Computed values

- Tl₂K₃CsBr₆ in C2/m, No. 12: r²SCAN+rVV10 energy offset between the first and second valence bands 0.03 eV
- PtCa₄O₆ in R-3c, No. 167: r²SCAN energy offset between the first and second valence bands 0.00 eV
- SnTbCsI₆ in P312, No. 149: r²SCAN+rVV10 energy offset between the first and second valence bands 0.79 eV
- AcCN₂F in P2₁/m, No. 11: r²SCAN energy offset between the first and second valence bands 0.06 eV
- Ca₂TiO₉P₂ in Cc, No. 9: r²SCAN energy offset between the first and second valence bands 0.00 eV
- C₁₄H₁₈O₁₂S₂Zn in P-1, No. 2: r²SCAN+rVV10 energy offset between the first and second valence bands 0.20 eV
- ScSrNaF₆ in P-31c, No. 163: r²SCAN energy offset between the first and second valence bands 0.00 eV
- ScLuCs₂S₄ in P-3m1, No. 164: r²SCAN+rVV10 energy offset between the first and second valence bands 0.00 eV
- AlLiK₂P₂ in Ibam, No. 72: r²SCAN energy offset between the first and second valence bands 0.46 eV
- Li₂KSbCl₆ in R-3, No. 148: r²SCAN+rVV10 energy offset between the first and second valence bands 1.29 eV
- InTlF₆ in P-31c, No. 163: r²SCAN energy offset between the first and second valence bands 0.00 eV
- C3H6N2O2S in P21/c: r²SCAN+rVV10 energy offset between the first and second valence bands 0.00 eV
- SnNa₂TeO₆ in P2₁/c, No. 14: r²SCAN energy offset between the first and second valence bands 0.00 eV
- PN₄H₈At in P4/nbm, No. 125: r²SCAN+rVV10 energy offset between the first and second valence bands 0.00 eV
- InCu₂BiSe₄ in I-42m, No. 121: r²SCAN+rVV10 energy offset between the first and second valence bands 0.00 eV
- K2U2MoO10 in P21/c: r²SCAN energy offset between the first and second valence bands 0.00 eV
- Cs4CaMg3F12 in R-3m: r²SCAN energy offset between the first and second valence bands 0.00 eV
- Mg₃Cs₂H₈ in C2/m, No. 12: r²SCAN energy offset between the first and second valence bands 0.36 eV
- WNa₆O₆ in R-3, No. 148: r²SCAN energy offset between the first and second valence bands 0.00 eV
- URb₆S₆ in R-3, No. 148: r²SCAN+rVV10 energy offset between the first and second valence bands 0.00 eV
- SrBr2 in P4/n: r²SCAN+rVV10 energy offset between the first and second valence bands 0.00 eV
- IrLiNa₂Br₆ in R3, No. 146: r²SCAN+rVV10 energy offset between the first and second valence bands 0.01 eV
- Mg₃GeTe₄ in I-42m, No. 121: r²SCAN+rVV10 energy offset between the first and second valence bands 1.63 eV
- Na3InAs2 in P21/c: r²SCAN energy offset between the first and second valence bands 0.00 eV
- MoW₃Te₄Se₄ in P3m1, No. 156: r²SCAN+rVV10 energy offset between the first and second valence bands 0.13 eV
- V₂NaCsO₆ in C2/c, No. 15: r²SCAN energy offset between the first and second valence bands 0.00 eV
- Ce₂Cs₂O₅ in C2/m, No. 12: r²SCAN energy offset between the first and second valence bands 0.00 eV
- NpPaCa₂O₈ in P2/m, No. 10: r²SCAN energy offset between the first and second valence bands 0.11 eV
- NaC3O3N3H3Cl in P63/mmc: r²SCAN energy offset between the first and second valence bands 0.00 eV
- sodium selenite in P2₁/c, No. 14: r²SCAN energy offset between the first and second valence bands 0.05 eV
- KRbGeS₃ in C2/m, No. 12: r²SCAN+rVV10 energy offset between the first and second valence bands 0.01 eV
- BaLi₃NaB₆O₁₂ in R-3, No. 148: r²SCAN energy offset between the first and second valence bands 0.02 eV